Calculated properties

With r2SCAN, we obtain for an In atom (bonded to 6 O; 2.62 Å from the defect) at interstitial H (charge +1; as a hydroxyl; nearest metals Ga at 2.4 Å, In at 2.6 Å, Ga at 2.8 Å, Ga at 2.9 Å and In at 3.0 Å) in amorphous In-Ga oxide (In:Ga = 2:1) (remark: such values missed their lab check, which had only other elements; a learned potential made the glass) a QCC C_Q for In-115 of -107 MHz and an EFG asymmetry parameter η of 0.30.